DFT results

At the hybrid DFT (HSE06) level, a Cl atom occupying a Se lattice site in Y₂TeSe (space group R3m) (site fraction 1/7) shows a substitutional energy of 1.9 eV.
According to DFT-PBEsol, Ir₁₂SnGe₃ (space group P-42m) has an atomic volume of 14 Å3/atom.
At the r²SCAN+D3(BJ) level, Hf2Se3Te (space group Pm) shows a length of lattice vector a of 6.427 angstrom, a unit cell dimension b of 3.806 angstrom and a c-axis length of 6.590 angstrom.
At the DFT-PBEsol level, S substituting for Se in NaGdSe2 (space group R-3m) (25% S) shows a length of lattice vector a of 4.092 angstrom, a c-axis length of 20.40 angstrom, an average nearest-neighbor distance at the 6-coordinate dopant site of 2.860 angstrom and a ΔV/V (per-atom volumes) of -2.908 %.
According to BEEF-vdW, the (110) surface of Nb8Mo (space group I4/mmm) (13.8 Å film) has a density of states within about 0.2 eV of the Fermi energy of 1.318 states/eV per atom.
According to DFT (LDA), a neutral Br vacancy defect in a sheet of ScOBr (calculated in a cell of 24 atoms) (remark: doubtful) has an ionization potential (IP) of 4.3 eV.
At the DFT-PBEsol level, TiSe₂ (space group Pca2₁) shows an enthalpy of formation of -1.0 eV/atom.
At the hybrid DFT (HSE06) level, LaPd₄Sn₆ (space group I-42m) shows a density of states within about 0.4 eV of the Fermi energy of 0.406 states/eV per atom.